Simulation summary

According to r²SCAN+rVV10//rev-vdW-DF2, the reaction Al(C₂H₅)₂(dmap)* → Al(C₂H₅)₂* + dmap* on Al-terminated NiAl(100) (dmap: 1-dimethylamino-2-propoxide) (remark: the same calculation in rev-vdW-DF2 missed its lab check) has a transition-state energy relative to the adsorbed reactant of 0.46 eV and an ETS relative to the gas-phase reactant of -2.06 eV.

At the GGA-PBEsol level, the band of the Si-N stretch of NH2 bonded to Si (mixed with the motion of the slab's own bonds; 7 modes per cell) at the reacting site before the step N-H* + MoCl5 → N-MoCl4* + HCl on β-Si₃N₄(0001) surface terminated with 6.0 NH₂ and 6.0 NH per nm² (1.5 nm² cell) (remark: such values missed their lab check in r2SCAN+rVV10) shows a harmonic freq. (intensity-weighted avg.) of 822 cm-1.